Calculated properties

With ωB97M-V//ωB97X-D3(BJ), we obtain for the gas-phase ion-pair formation e⁻ + GaMe2(hmds) → GaMe(hmds)⁺ + CH3⁻ + e⁻ (hmds: bis(trimethylsilyl)amido) (remark: not checked against measurements) a thermochemical threshold energy at 0 K of 8.63 eV.
Calculations on N substituting for O complexed with Hf substituting for Zr in monoclinic zirconium oxide (space group P2<sub>1</sub>/c) (charge -1, on the O site with 4 Zr at 2.15 to 2.27 Å, atom: O with 2 Zr at 2.05 to 2.14 Å and 1 Hf at 2.11 Å, 2.1 Å from the defect) with PBEsol ΔSCF on r2SCAN geometries (remark: such values missed their lab check) yield a core-level O 1s binding-energy shift (relative to the same site in the perfect crystal) of -0.28 eV and a core-level O 1s binding-energy shift (relative to the mean over O's sites in the perfect crystal) of -0.51 eV.
Calculations on Sc substituting for Si in β-trisilicon tetranitride (space group P6<sub>3</sub>/m) (charge 0, spin 1/2, about Cs symmetry, nucleus: Sc with 4 N at 1.97 to 2.06 Å, part of the defect, 2.06 Å from the atom with the most spin) with r2SCAN on HSE06 geometries (remark: not checked against measurements) yield a quadrupole coupling eQVzz/h of ⁴⁵Sc of 16.2 MHz.
Calculations on the band of the bend of OH bonded to Si (mixed with the Si-O stretch of OH bonded to Si; the 3rd highest in wavenumber of 3 such; 2 modes per cell) at the reacting site after the step O-H* + Si(nPr)(OMe)3 → O-Si(OMe)3* + C3H8 on SiO<sub>2</sub>(101) (α-cristobalite, 4.9 single silanols/nm²) (in-plane cell area of 1.6 nm²) with PBEsol (remark: not checked against measurements; the product may have lower forms; rough, from few k-points) yield an infrared intensity (per cell, summed over both in-plane directions) of 140 km/mol.
Calculations on the polar Pca2₁ phase of HfO<sub>2</sub> with 6.25 cat.% Sc and 3.12 cat.% Mo (at zero stress, single quasirandom Hf<sub>29</sub>Sc<sub>2</sub>MoO<sub>64</sub> supercell without domain walls, tensor axes: 1 long axis, 3 along P (P = 0 in fluorite)) with HSE06 (remark: not checked against measurements) yield a piezoelectric constant e33 of -1.57 C/m², a piezoelectric constant e31 of -2.65 C/m², a piezoelectric constant e32 of -1.77 C/m², a piezoelectric constant e15 of -0.42 C/m² and a piezoelectric constant e24 of 0.53 C/m².
With binary-encounter-Bethe (BEB) theory on G0W0 levels//ωB97X-D3(BJ), we obtain for gaseous SiH(NSi2H6) (name: (disilylamido)hydridosilicon) (remark: not checked against measurements) an electron energy at the peak of the ionization cross section of 61 eV.
With RPBE, we obtain for ZrC (space group Fm-3m) (in shear on (111) along [11-2], other stresses relaxed) (remark: past the first instability in r2SCAN) a true shear stress (at 17.5% shear strain) of 27.6 GPa, a true shear stress (at 21% shear strain) of 31.9 GPa, a true shear stress (at 24.5% shear strain) of 35.7 GPa, a true shear stress (at 28% shear strain) of 38.8 GPa, a true shear stress (at 31.5% shear strain) of 41.4 GPa and a true shear stress (at 35% shear strain) of 43.0 GPa.
With r2SCAN on r2SCAN+rVV10 geometries, we obtain for a B atom (in B2H6; bonded to 3 H, and to O of the surface) of reacted B2H6 (rearranged) on clean (0001) surface of hexagonal La<sub>2</sub>O<sub>3</sub> (adsorbed at an areal density of 0.83/nm²) (remark: other products may be lower) a Bader charge of B (ground state) of 1.96 e.
Calculations on helium trapped by the titanium vacancy in titanium disilicide (space group Cmcm) (He coordination: 10 Si, includes vacancy creation, reference states: gaseous He, pure element for removed Ti) with r2SCAN+rVV10 on rescaled r2SCAN geometries (remark: not checked against measurements) yield a solution energy (without zero-point energy) of 4.10 eV and a solution energy (with zero-point energy from r2SCAN) of 4.20 eV.
With r2SCAN with semicore states, we obtain for a Zn atom (bonded to 4 O at 1.98 to 2.04 Å) (the higher in coupling of 2 such) in a-In-Zn-O (cation ratio In:Zn = 1:2) (defect-free, melt-quenched sample 7) (remark: such values missed their lab check; a learned potential made the glass) a quadrupole coupling C_Q of ⁶⁷Zn of -10.2 MHz.
Calculations on a Zn atom (bonded to 4 O; 3.25 Å from the defect) at an O vacancy holding one H (charge +1; as H on metal; the missing O was bonded to 3 In and 1 Zn; nearest metals In at 2.2 Å, In at 2.5 Å, Zn at 2.5 Å, In at 2.5 Å and In at 3.0 Å) in amorphous In-Ga-Zn oxide (In:Ga:Zn = 1:3:6) with r2SCAN (remark: not checked against measurements; a learned potential made the glass; without the cell's charged background, about 0.2 eV higher per unit of positive charge; with the core hole its sign may differ) yield an initial-state Zn 1s binding-energy shift (relative to its element's mean in the defect-free film) of 0.25 eV and an initial-state Zn 1s binding-energy shift (relative to the same atom without the defect) of 0.10 eV.
With rev-vdW-DF2, we obtain for subsurface interstitial S under the Cu(100) surface (1.7 S atoms/nm², most stable site 2.15 to 4.3 Å deep) a largest displacement of a host atom of 0.55 Å and a strain energy of the host lattice of 2.42 eV.
With r2SCAN+rVV10, we obtain for polar orthorhombic (Pca21) Hf0.25Zr0.75O2 with Ti on 3.12% of the cation sites (stress-free, one quasi-random Zr24Hf7TiO64 cell, single domain, axis 1 the long one and 3 along the polarization as counted from fluorite) (remark: not checked against measurements) an elastic constant C44 of 89 GPa, an elastic constant C55 of 87 GPa and an elastic constant C66 of 128 GPa.
With PBE0-D3(BJ) on r2SCAN+rVV10 geometries, we obtain for the reaction Si-OH + CH3OH → Si-OCH3 + H2O of one molecule with one Si-OH bond in amorphous SiO2 with one OH group to six Si (modelled as Si36O75H6) (at one 1.61 Å bond picked as typical, with the attacked Si bonded to 4 O, and the leaving O to 1 H and 1 Si at an angle of 122° to the bond) (remark: the same calculation in r2SCAN+rVV10 missed its lab check on reaction energies; the glass is a bond-switching model) a reaction energy (from the free gas and the empty glass, with the by-product removed to the gas, negative if favourable) of 0.07 eV.
With PBEsol on HSE06 geometries, we obtain for Hg substituting for Si in 4H-carborundum (4H polytype, charge +1, spin 3/2, on the hexagonal site of Si, about C3v symmetry, nucleus: Si with 4 C at 1.88 to 1.89 Å, 3.36 Å from the atom with the most spin, mean of 3 alike) a net spin on the atom (in its Voronoi cell) of 0.000 electrons.
Calculations on a missing Mo atom complexed with O substituting for S in molybdenite (molybdenum(IV) sulfide) (space group P6<sub>3</sub>/mmc) (2H polytype, at the measured lattice, charge -2, C1 symmetry, atom: the defect's O, with 2 Mo as neighbours) with r2SCAN (remark: the structure may be metastable in r2SCAN) yield a single-atom (Einstein) wavenumber (stiffest axis, with all other atoms held) of 577 cm-1, a single-atom (Einstein) wavenumber (middle axis, with all other atoms held) of 447 cm-1 and a single-atom (Einstein) wavenumber (softest axis, with all other atoms held) of 316 cm-1.
With HSE06, we obtain for a substitutional Se atom complexed with a substitutional Pt atom in elemental silicon-I (total magnetic moment 0 μB for q = +2 and 1 μB for q = +1) (remark: such energies were too low in their lab check) a vertical emission energy if radiative (electron capture at charge +2) of 0.72 eV, a vertical photoionization energy (electron release from charge +1) of 0.98 eV, a vertical emission energy if radiative (hole capture at charge +1) of 0.16 eV and a vertical photoionization energy (hole release from charge +2) of 0.42 eV.
Calculations on Se substituting for As complexed with O substituting for As in zinc-blende gallium(III) arsenide (charge +1, spin 1/2, about Cs symmetry, nucleus: Ga with 2 As at 2.46 Å and 1 Se at 2.58 Å, with the most spin) with PBEsol on HSE06 geometries (remark: this charge is never the stable one; the isotropic part lacks core polarization) yield an isotropic ⁶⁹Ga hyperfine coupling a of 1892 MHz and an axial ⁶⁹Ga hyperfine coupling b (A∥ = a + 2b) of 59.8 MHz.
Calculations on hydrogen interstitial (H_i) in a-In-Sn-Zn-O with In:Sn:Zn = 1:1:1 (site average) with r2SCAN (remark: a learned potential made the glass; probably too shallow; leaves out levels buried in the valence band, so may be too shallow) yield a filled Kohn-Sham level of H relative to the conduction band minimum (charge -1) of -0.76 eV.
Calculations on an O atom (bonded to 1 In, 1 Ga and 2 Zn at 1.87 to 2.24 Å) in amorphous In-Ga-Zn oxide (In:Ga:Zn = 1:3:2) (defect-free, quenched sample 8) with r2SCAN with semicore states (remark: such values missed their lab check; a learned potential made the glass) yield a quadrupole coupling C_Q of ¹⁷O of -1.40 MHz.
Calculations on Mn adatom on graphene, biaxial tensile strain ε = 3%, single-adatom limit with r2SCAN+rVV10 (remark: this method missed its lab check on metal adatoms) yield an adsorption energy from the free atom (negative if bound) of -0.650 eV.
Calculations on a shorted capacitor of polar (Pca21) Hf0.5Zr0.5O2 (001) between W(110) electrodes (8 cation planes thick, ordered alloy, bcc W strained to fit the film, abrupt single-domain model, polarization counted from cubic fluorite, with Ta in place of all the outermost cations and 1/2 O added for each outermost cation at its top interface, polarized toward the top interface) with LDA on r2SCAN+rVV10 geometries (remark: not checked against measurements) yield an out-of-plane electric field in the film (negative if it opposes the polarization) of -0.8 MV/cm.
With HSE06 on r2SCAN+rVV10 geometries, we obtain for tetragonal (P42/nmc) Hf0.5Zr0.5O2 with uncompensated vacancies on 1.56% of the O sites (clamped to the polar phase's (111) plane at -2% biaxial strain, in its own lowest orientation, one quasi-random Hf16Zr16O63 cell) (remark: not checked against measurements; the tetragonal cell is distorted, and is tetragonal only on average) a highest filled level relative to the polar Pca21 film's (aligned at the anions) of 0.02 eV and a lowest empty level relative to the polar Pca21 film's (aligned at the anions) of -0.08 eV.
Calculations on an O atom (bonded to 3 In; 1.45 Å from the defect) at interstitial H (charge -1; as a hydroxyl; nearest metals In at 2.5 Å, In at 2.5 Å, Ga at 2.5 Å, Ga at 2.6 Å and In at 2.6 Å) in a-In-Ga-O (cation ratio In:Ga = 1:2) with r2SCAN (remark: such values missed their lab check; a learned potential made the glass; metals trap two of the electrons, and in HSE06 such forms are almost never as stable as charge +1) yield a quadrupole coupling C_Q of ¹⁷O of 3.84 MHz and a field-gradient asymmetry η of 0.29.
Calculations on Ga substituting for Ge complexed with Al substituting for Ge in tetragonal germanium oxide (charge 0, spin 1, about Cs symmetry, nucleus: O with 3 Ge at 1.89 to 1.90 Å, 4.91 Å from the atom with the most spin, mean of 2 alike) with HSE06 yield a principal ¹⁷O hyperfine value (smallest in size) of 0.64 MHz, a principal ¹⁷O hyperfine value (middle in size) of 0.93 MHz, a principal ¹⁷O hyperfine value (largest in size) of -7.78 MHz and a core-polarization part of the isotropic ¹⁷O hyperfine coupling of 2.23 MHz.
Calculations on an O atom (neighbours Zn at 1.94 Å (which has 4 O), Zn at 2.05 Å (4 O), In at 2.07 Å (5 O), Zn at 2.13 Å (4 O); 1.94 Å from the defect) at an O vacancy (charge +2; the missing O was bonded to 1 In, 1 Ga and 1 Zn; nearest metals Zn at 1.9 Å, In at 2.2 Å, Zn at 2.5 Å, Ga at 3.1 Å and Zn at 3.4 Å) in amorphous InGaZnO<sub>4</sub> generated with a cooling rate of 270 K/ps with LAK with a full core hole on r2SCAN geometries (remark: such values missed their lab check; a learned potential made the glass; includes a lasting rearrangement of the glass) yield a shift of the onset of the O K-edge absorption (relative to the same atom without the defect) of 0.24 eV and a shift of the centroid of the O K-edge absorption (relative to the same atom without the defect) of 0.56 eV.
With HSE06, we obtain for Al substituting for Sn in rutile stannic oxide (total magnetic moment 2 μB for q = +1 and 1 μB for q = 0) a mass-weighted displacement ΔQ between the charge states (+1/0) of 3.10 amu^½ Å and a largest displacement of an atom between the charge states (+1/0) of 0.18 Å.
With r2SCAN, we obtain for an In atom (bonded to 6 O; 3.62 Å from the defect) at an O vacancy holding one H (charge -1; as H on metal; the missing O was bonded to 4 In; nearest metals In at 2.1 Å, In at 2.1 Å, In at 2.5 Å, In at 2.6 Å and In at 2.8 Å) in amorphous oxide with a metal composition of In:Ga:Zn = 3:1:1 (remark: such values missed their lab check, which had only other elements; a learned potential made the glass; it may ionize in a larger cell; metals trap two of the electrons, and in HSE06 such forms are almost never as stable as charge +1) a quadrupole coupling C_Q of ¹¹⁵In of -143 MHz and a field-gradient asymmetry η of 0.38.
With PBEsol ΔSCF on r2SCAN+rVV10 geometries, we obtain for a surface Rh atom (bonded to 9 Rh, and to C and Cr of the adsorbate; level with the adsorbate-free surface's top heavy atom; one of 3 alike) beside reacted Cr(CO)6 (split into C4CrO4 (on Rh) and 2 × CO (on Rh)) on bare Rh(111) (coverage 1.01 per nm²) (remark: its lab check passed, but had no case like this; other products may be lower) a core-level Rh 3d5/2 binding energy (from the Fermi level, calibrated to one measured line) of 307.23 eV and a core-level Rh 3d5/2 binding-energy shift (relative to the substrate's own line) of 0.01 eV.
Calculations on an Al atom (bonded to 4 O at 1.76 to 1.95 Å and 1 Zr at 3.20 Å; 1.8 Å from the defect's centre; 1.0 Å into the amorphous Al2O3 from the interface) at an O vacancy (charge +1; spin moment 1 μB; 0.5 Å into the amorphous Al2O3 from the interface) in a stack of amorphous Al<sub>2</sub>O<sub>3</sub> capped with amorphous ZrO<sub>2</sub> with r2SCAN ΔSCF on HSE06 geometries (remark: atoms' shifts narrowly missed their lab check; one small model of the interface; the mean of any spin-split line; includes a move of the unpaired electrons, which photoemission may not show; the frozen core made Al's shifts 12% off in test molecules) yield a core-level Al 2p binding-energy shift (relative to the mean line inside the amorphous Al2O3 without the defect) of -0.78 eV.
Calculations on Al(dmap)(CH3) adsorbed on Al/Cu-terminated η2-CuAl(001) (axes b < c < a) (dmap: 1-dimethylamino-2-propoxide) with rev-vdW-DF2 yield a work function change on adsorption (one adsorbate per 1.23 nm²) of -1.39 eV and a highest harmonic wavenumber of the adsorbate of 3055 cm-1.
With r2SCAN ΔSCF on r2SCAN+rVV10 geometries, we obtain for a C atom (in a molecule with no bond to the surface; bonded to 3 H and Si; one of 3 alike) of intact adsorbed SiMe3(NEt2) on Ru(0001) fully covered with fcc-site H (adsorbed at an areal density of 0.99/nm²) (remark: not checked against measurements; at best metastable, as a reacted form is lower) an initial-state part of the C 1s shift (relative to C bonded to 3 H and Si in gaseous SiMe3(NEt2), after adding the adsorbate-free surface's work function) of 0.44 eV.